{"compound": "amorphous Al2O3 with 7.2 OH per nm²", "system": "surface O atom (bonded to H and 2 Al; donating an H bond to Cl; 2.4 Å below the adsorbate-free surface's top heavy atom) beside reacted SiMe3Cl (split into C3H9Si (on O) and Cl (with no bond to the surface)), coverage 0.90 per nm²", "method": "r2SCAN ΔSCF on r2SCAN+rVV10 geometries", "remark": "its lab check passed, but had no case like this; one small patch, and a learned potential made the glass; the surface is metastable, as it has a lower form; other products may be lower", "core-level O 1s binding energy (from the vacuum level of the adsorbate-free surface, calibrated to one measured line) [eV]": 538.14, "core-level O 1s binding-energy shift (relative to the substrate's own line) [eV]": 2.11, "initial-state part of the O 1s shift (relative to the substrate's own line) [eV]": 1.53, "final-state (screening) part of the O 1s shift (relative to the substrate's own line) [eV]": 0.58}
{"compound": "gaseous COCl2", "system": "name: carbonyl chloride", "method": "r2SCAN-D4//ωB97X-D3(BJ)", "remark": "not checked against measurements", "adiabatic electron affinity [eV]": 1.43, "anion vertical detachment energy [eV]": 3.53}
{"compound": "reaction H2* → 2 H* on Al/Ni-terminated NiAl(110) precovered with 12.8 Al per nm²", "system": "0.94 nm² cell", "method": "harmonic transition-state theory on r2SCAN+rVV10//rev-vdW-DF2", "remark": "the same calculation in rev-vdW-DF2 missed its lab check on clean surfaces' barriers", "log10 of the forward rate constant in s⁻¹ (200 °C)": 0.1, "log10 of the forward rate constant in s⁻¹ (300 °C)": 1.8, "log10 of the forward rate constant in s⁻¹ (400 °C)": 2.9, "log10 of the backward rate constant in s⁻¹ (300 °C, per site at unit coverages)": 3.0, "log10 of the reaction probability per collision from the gas (300 °C)": -9.8}
{"compound": "α-cristobalite SiO2(101) with 4.9 single silanols per nm²", "system": "reaction Hf-O-H* + Hf(NMe2)4 → Hf-O-Hf(NMe2)3* + HNMe2 (next cycle's ligand exchange; following O-H* + HfCl4 → O-HfCl3* + HCl and then O-HfCl3* + H2O → O-HfCl2(OH)* + HCl and then O-HfCl2(OH)* + H2O → O-HfCl(OH)2* + HCl and then O-HfCl(OH)2* + H2O → O-Hf(OH)3* + HCl; the grafted Hf is bonded to one O and one OH of the surface), 1.63 nm² cell", "method": "ωB97M-V//r2SCAN+rVV10", "remark": "not checked against measurements", "adsorption energy before reaction (negative if bound) [eV]": -2.22, "reaction energy (from the separated reactants to the separated products, at the best site found) [eV]": -1.70}
{"compound": "Si₀.₅Ge₀.₅(100)-(2×1), with one F on each dimer atom", "system": "etch step (*Si)2GeF2 + H(g) → (*Si)GeHF2 + *Si• (H• breaking the Ge-Si back bond, from the Ge side; once the site has reacted with 1 F2), at a site where one Ge atom starts bonded to F at 1.72, F at 1.77, Si at 2.39, Si at 2.40 Å, 1.22 nm² cell", "method": "r2SCAN+rVV10", "remark": "one random arrangement of the alloy", "zero-point correction to the reaction energy (from the separated reactants to the product) [eV]": 0.20}
{"compound": "monoclinic HfO₂", "system": "substitutional F on the O site, charge 0, spin 1/2, on the O site with 3 Hf at a mean 2.08 Å, about C1 symmetry, nucleus: Hf with 7 O at 2.06 to 2.28 Å, 3.27 Å from the atom with the most spin", "method": "HSE06", "net spin on the atom (in its Voronoi cell) [electrons]": 0.084, "net p spin on the atom (in its PAW sphere) [electrons]": 0.001, "net d spin on the atom (in its PAW sphere) [electrons]": 0.068}
{"compound": "Ta(CH₃O)₄N adsorbed on the N-terminated (101̄1) surface of ε-TaN", "method": "r2SCAN+rVV10//rev-vdW-DF2", "remark": "the same calculation in rev-vdW-DF2 missed its lab check", "formation energy (against Ta(s), CH4(g), H2O(g), NH3(g) and H2(g)) [eV]": -3.52}
{"compound": "Si", "space_group": "Fd-3m", "system": "ordered alloy with Bi on 1 of 16 Si sites, neutral Si15Bi cell of symmetry F-43m, in tension along [111], other stresses relaxed", "method": "r²SCAN", "distance between the Si-Si neighbours that the load stretches most (at 0% tensile strain) [Å]": 2.382, "distance between the Si-Si neighbours that the load stretches most (at 1% tensile strain) [Å]": 2.396, "distance between the Si-Si neighbours that the load stretches most (at 2.5% tensile strain) [Å]": 2.419, "distance between the Si-Si neighbours that the load stretches most (at 5% tensile strain) [Å]": 2.466, "distance between the Si-Si neighbours that the load stretches most (at 7.5% tensile strain) [Å]": 2.525, "distance between the Si-Si neighbours that the load stretches most (at 10% tensile strain) [Å]": 2.593}